Computed values

Crystal, Space group, Method, Remark, Result
calcium pyrovanadate, C2/m, DFT (r2SCAN), -, energy above hull 0.0 meV/atom; cohesive energy 6.05 eV/atom; density 3.02 g/cm³
CaFeTeO6, P312, r2SCAN+U, "Force constants that were fitted to randomly displaced supercells do give a clearly imaginary mode, which these waves may have missed", highest phonon frequency 734 cm-1; highest longitudinal phonon frequency at gamma 733 cm-1; mean phonon frequency 380 cm-1; Debye temperature of the mean phonon frequency 729 K; widest phonon gap 24 cm-1; zero point energy 70.7 meV/atom